With DFT (r2SCAN), we obtain for monoclinic Mg$_3$N$_6$TaTi$_2$ in C2/m a hyperbolic bandwidth of 0.10 eV and a mean imaginary part of the interband dielectric function from 800 to 2500 nm of 0.42.
Calculations on tetragonal Mg$_4$Rh$_5$Sc in P4/mmm with DFT (r2SCAN) yield a hyperbolic bandwidth of 0.00 eV and a mean imaginary part of the interband dielectric function from 800 to 2500 nm of 21.
With DFT (r2SCAN), we obtain for LaPt3In3 in P63/m a hyperbolic bandwidth of 0.00 eV and a mean imaginary part of the interband dielectric function from 800 to 2500 nm of 47.
With DFT (r2SCAN), we obtain for orthorhombic Pd$_3$Sr$_3$Zn$_2$ in Cmcm a hyperbolic bandwidth of 0.00 eV and a mean imaginary part of the interband dielectric function from 800 to 2500 nm of 36.
With DFT (r2SCAN), we obtain for CoCu2Al3 in P4/mmm a hyperbolic bandwidth of 0.00 eV and a mean imaginary part of the interband dielectric function from 800 to 2500 nm of 19.
Calculations on tetragonal NiRhY$_2$ in P4/mmm with DFT (r2SCAN) yield a hyperbolic bandwidth of 0.00 eV and a mean imaginary part of the interband dielectric function from 800 to 2500 nm of 26.
Calculations on In6Bi in R-3 with DFT (r2SCAN) yield a hyperbolic bandwidth of 0.00 eV and a mean imaginary part of the interband dielectric function from 800 to 2500 nm of 62.
Calculations on Ca2TiPt3Si4 in P-4m2 with DFT (r2SCAN) yield a hyperbolic bandwidth of 0.00 eV and a mean imaginary part of the interband dielectric function from 800 to 2500 nm of 30.
Calculations on tetragonal AgGe$_3$La$_2$Pd$_4$ in P-4m2 with DFT (r2SCAN) yield a hyperbolic bandwidth of 0.00 eV and a mean imaginary part of the interband dielectric function from 800 to 2500 nm of 31.
With DFT (r2SCAN), we obtain for orthorhombic Mo$_6$TaV in Cmmm a hyperbolic bandwidth of 0.00 eV and a mean imaginary part of the interband dielectric function from 800 to 2500 nm of 34.
Calculations on trigonal Hf$_3$IrZn$_2$ in P-3m1 with DFT (r2SCAN) yield a hyperbolic bandwidth of 0.00 eV and a mean imaginary part of the interband dielectric function from 800 to 2500 nm of 36.
With DFT (r2SCAN), we obtain for tetragonal Cu$_4$IrY$_5$ in P4/mmm a hyperbolic bandwidth of 0.00 eV and a mean imaginary part of the interband dielectric function from 800 to 2500 nm of 28.
With DFT (r2SCAN), we obtain for monoclinic Ag$_2$Mg$_5$ in C2/c a hyperbolic bandwidth of 0.00 eV and a mean imaginary part of the interband dielectric function from 800 to 2500 nm of 40.
With DFT (r2SCAN), we obtain for GdNi5 in P6/mmm a hyperbolic bandwidth of 0.00 eV and a mean imaginary part of the interband dielectric function from 800 to 2500 nm of 42.
With DFT (r2SCAN), we obtain for monoclinic CaGa$_2$Ni$_4$Y$_2$ in C2/m a hyperbolic bandwidth of 0.00 eV and a mean imaginary part of the interband dielectric function from 800 to 2500 nm of 38.
With DFT (r2SCAN), we obtain for Zr3Ir2Cu in Cmmm a hyperbolic bandwidth of 0.00 eV and a mean imaginary part of the interband dielectric function from 800 to 2500 nm of 40.
Calculations on orthorhombic AgAuIn$_2$ in Amm2 with DFT (r2SCAN) yield a hyperbolic bandwidth of 0.00 eV and a mean imaginary part of the interband dielectric function from 800 to 2500 nm of 55.
Calculations on Sc6Au5In in Immm with DFT (r2SCAN) yield a hyperbolic bandwidth of 0.00 eV and a mean imaginary part of the interband dielectric function from 800 to 2500 nm of 22.
With DFT (r2SCAN), we obtain for tetragonal Au$_2$Ga$_2$Y in I4/mmm a hyperbolic bandwidth of 0.00 eV and a mean imaginary part of the interband dielectric function from 800 to 2500 nm of 27.
Calculations on orthorhombic AgBa$_2$Pt in Amm2 with DFT (r2SCAN) yield a hyperbolic bandwidth of 0.00 eV and a mean imaginary part of the interband dielectric function from 800 to 2500 nm of 9.7.
Calculations on hexagonal AlBC in P-6m2 with DFT (r2SCAN) yield a hyperbolic bandwidth of 0.31 eV and a mean imaginary part of the interband dielectric function from 800 to 2500 nm of 7.2.
Calculations on hexagonal AlAuY in P-62m with DFT (r2SCAN) yield a hyperbolic bandwidth of 0.00 eV and a mean imaginary part of the interband dielectric function from 800 to 2500 nm of 27.
With DFT (r2SCAN), we obtain for tetragonal Al$_3$La$_{12}$Sc in P4/mmm a hyperbolic bandwidth of 0.00 eV and a mean imaginary part of the interband dielectric function from 800 to 2500 nm of 53.
Calculations on Fe3SnGe in R-3m with DFT (r2SCAN) yield a hyperbolic bandwidth of 0.00 eV and a mean imaginary part of the interband dielectric function from 800 to 2500 nm of 39.